{"formula": "gallium antimonide GaSb", "sg": "#216", "case": "PKA on the Ga sublattice, bonded to 4 Sb, 144-atom cell at 0 K, kicked along [-1 -0.72 0.65], 11° from pointing at a bonded neighbour, on a line that passes 0.5 Å from the Sb atom 2.6 Å ahead, one trajectory after a recoil of 15.7 eV", "xc": "PBEsol on r²SCAN geometries", "remark": "not checked against measurements; the pseudopotentials are a few % off in the closest collision", "max. PE over trajectory frames (perfect lattice taken as zero) [eV]": 10.83}